Computed values

At the r2SCAN meta-GGA level, P_i in Ti8GaN4 (I4/m) (remark: for that concentration alone) shows a binding energy (BE) of one additional P atom of -0.44 eV.
According to r2SCAN meta-GGA, P_i in Al5RhSc (P4/mmm) (remark: with the framework broken) has a binding energy (BE) of one additional P atom of -0.99 eV.
At the r2SCAN meta-GGA level, P_i in TiHfN2 (R-3m) (remark: with one N atom pushed out of its site) shows a binding energy (BE) of one additional P atom of -6.54 eV and a volume change on inserting one P atom of 21.4 Å3.
At the r2SCAN meta-GGA level, P_i in PdFe3 (Fm-3m) shows a binding energy (BE) of one additional P atom of -1.78 eV, a volume change on inserting one P atom of 18.1 Å3 and a change in total magnetic moment of the cell on adding one P atom of -2.68 μ_B.
At the r2SCAN meta-GGA level, P_i in α-WSi2 (remark: with the framework broken) shows a binding energy (BE) of one additional P atom of -6.66 eV.
At the r2SCAN+rVV10 level, interstitial P in CsSmSiS4 (P212121) (remark: with one S atom pushed out of its site, with the framework broken) shows a binding energy (BE) of one additional P atom of -2.16 eV.
At the r2SCAN meta-GGA level, interstitial P in MgRu2O6 (P42/mnm) (remark: may include the filling of a band) shows a binding energy (BE) of one additional P atom of 3.46 eV.
At the r2SCAN meta-GGA level, interstitial P in Ti4GaN2 (Cmcm) (remark: with one N atom pushed out of its site) shows a binding energy (BE) of one additional P atom of -3.42 eV and a volume change on inserting one P atom of 19.9 Å3.
At the r2SCAN meta-GGA level, P_i in Ti2HfN2 (Immm) shows a binding energy (BE) of one additional P atom of 0.46 eV, a volume change on inserting one P atom of 10.5 Å3 and a change in total magnetic moment of the cell on adding one P atom of 0.00 μ_B.
According to r2SCAN meta-GGA, interstitial P in Ta3Ge (P42/n) has a binding energy (BE) of one additional P atom of -0.17 eV, a volume change on inserting one P atom of 15.0 Å3 and a change in total magnetic moment of the cell on adding one P atom of 0.00 μ_B.
According to r2SCAN meta-GGA, P_i in Nb14Ba4O23 (Cmmm) has a binding energy (BE) of one additional P atom of -3.18 eV, a volume change on inserting one P atom of 23.0 Å3 and a change in total magnetic moment of the cell on adding one P atom of 0.00 μ_B.
According to r2SCAN meta-GGA, P_i in Mo3C2 (R-3c) has a binding energy (BE) of one additional P atom of -2.08 eV, a volume change on inserting one P atom of 11.2 Å3 and a change in total magnetic moment of the cell on adding one P atom of 0.00 μ_B.
At the r2SCAN meta-GGA level, P_i in TiAs (P63/mmc) shows a binding energy (BE) of one additional P atom of -2.76 eV, a volume change on inserting one P atom of 14.4 Å3 and a change in total magnetic moment of the cell on adding one P atom of 0.00 μ_B.
According to r2SCAN meta-GGA, P_i in Pd3Te4 (C2/m) (remark: with one Pd atom pushed out of its site, with the framework broken) has a binding energy (BE) of one additional P atom of -1.59 eV.
At the r2SCAN meta-GGA level, P_i in Ni4GeSi3 (P21/m) (remark: with the framework broken) shows a binding energy (BE) of one additional P atom of -2.26 eV.
At the r2SCAN meta-GGA level, P_i in HfY2N3 (Immm) (remark: with one N atom pushed out of its site) shows a binding energy (BE) of one additional P atom of -4.17 eV and a volume change on inserting one P atom of 26.1 Å3.
At the r2SCAN meta-GGA level, P_i in Hf6ScN8 (Fm-3m) shows a binding energy (BE) of one additional P atom of -2.80 eV, a volume change on inserting one P atom of 6.1 Å3 and a change in total magnetic moment of the cell on adding one P atom of 0.00 μ_B.
According to r2SCAN meta-GGA, P_i in Ga2Ti3N (P4132) (remark: with one N atom pushed out of its site) has a binding energy (BE) of one additional P atom of -2.98 eV and a volume change on inserting one P atom of 26.4 Å3.
According to r2SCAN meta-GGA, P_i in Cu5Ge2 (Cmcm) (remark: with one Cu atom pushed out of its site, sensitive to the k-mesh, with the framework broken) has a binding energy (BE) of one additional P atom of -0.43 eV.
According to r2SCAN meta-GGA, interstitial P in MoZn7 (Fm-3m) (remark: sensitive to the k-mesh, with the framework broken) has a binding energy (BE) of one additional P atom of -1.23 eV.
According to r2SCAN meta-GGA, P_i in linnaeite (Co3S4) (remark: with one Co atom pushed out of its site, may include the filling of a band) has a binding energy (BE) of one additional P atom of -1.53 eV.
According to r2SCAN meta-GGA, P_i in Hf4CN3 (R-3m) (remark: with one N atom pushed out of its site) has a binding energy (BE) of one additional P atom of -5.22 eV and a volume change on inserting one P atom of 21.5 Å3.
According to r2SCAN meta-GGA, P_i in wadsleyite (Mg2SiO4) (Imma) (remark: with the framework broken) has a binding energy (BE) of one additional P atom of -7.15 eV.
At the r2SCAN meta-GGA level, P_i in TaGe (P213) shows a binding energy (BE) of one additional P atom of -2.45 eV, a volume change on inserting one P atom of 13.8 Å3 and a change in total magnetic moment of the cell on adding one P atom of 0.00 μ_B.